First-principles data

olivine-type Ca₂GeO₄(101)/monoclinic Y₂GeO₅(101̄) heterointerface; r2SCAN+rVV10 with HSE06 band edges; valence offset (film less substrate) -0.719 eV; conduction offset (film less substrate) -1.13 eV
R3m Sb2TeSe2(0001) on F-43m GaAs(111)A, fit 2; r2SCAN+rVV10 with HSE06 band edges; valence offset (film less substrate) -0.785 eV; conduction offset (film less substrate) -1.59 eV